## monoclinic HfO2, O_i-Ti_Hf complex, charge -1, spin 1/2, about C1 symmetry, nucleus: O with 3 Hf at 2.04 to 2.15 Å, 2.53 Å from the atom with the most spin
r²SCAN on HSE06 geometries results
remark: this charge is never the stable one; in a test radical the isotropic part was over 25% off the all-electron value
a_iso(¹⁷O): -9.59 MHz
A_dip(¹⁷O) (A∥ = A_iso + 2A_dip): -6.71 MHz

## alpha-Al2O3 (space group #167), Ir_Al defect, charge -1, spin 1/2, about C1 symmetry, nucleus: O with 3 Al at 1.83 to 2.00 Å and 1 Ir at 2.08 Å, 2.08 Å from the atom with the most spin
DD-PBE0 on HSE06 geometries results
a_iso(¹⁷O): -8.05 MHz
A_dip(¹⁷O) (A∥ = A_iso + 2A_dip): -1.93 MHz
C_Q(¹⁷O): 2.90 MHz
net unpaired spin inside the atomic Voronoi polyhedron: 0.007 electrons

## monoclinic ZrO2 (space group P21/c), Ru on Zr's site, charge +2, spin 1, about C1 symmetry, nucleus: O with 1 Ru at 1.99 Å and 2 Zr at 2.12 to 2.13 Å, 1.99 Å from the atom with the most spin
r²SCAN on HSE06 geometries results
remark: the ground state is unsure; in a test radical the isotropic part was over 25% off the all-electron value
a_iso(¹⁷O): -5.90 MHz
A_dip(¹⁷O) (A∥ = A_iso + 2A_dip): -4.04 MHz